At the ωB97M-V//PBE0-D3(BJ) level, the gas-phase reaction TaCl4(OiPr) → TaHCl4 + Me2CO (remark: not checked against measurements) shows a 298 K reaction enthalpy of 205.9 kJ/mol, a ΔG_rxn at 298 K and 1 bar of 153 kJ/mol, a ΔG_rxn at 500 K and 1 bar of 115 kJ/mol and a ΔG_rxn at 700 K and 1 bar of 77 kJ/mol.

According to PBE0-D3(BJ), the gas-phase reaction Si(CH3)3(N(CH3)2) → Si(CH3)3(N(CH2)(CH3)) + H (remark: not checked against measurements) has a ΔHr(T = 298 K) of 363.3 kJ/mol and a ΔS_reaction (T = 298 K, P = 1 bar) of 128 J/(mol K).

At the r²SCAN-D4//PBE0-D3(BJ) level, the gas-phase reaction Sr(C5Me5)2 + H2O → Sr(C5Me5)(OH) + C5Me5H (remark: not checked against measurements) shows a 298 K reaction enthalpy of 37.1 kJ/mol.

At the PBE0-D3(BJ) level, the gas-phase reaction Si(NHEt)(NMe2)3 → Si(NH2)(NMe2)3 + C2H4 (remark: not checked against measurements) shows a 298 K reaction enthalpy of 83.4 kJ/mol and an entropy of reaction, ΔS_rxn (T = 298 K, P = 1 bar) of 173 J/(mol K).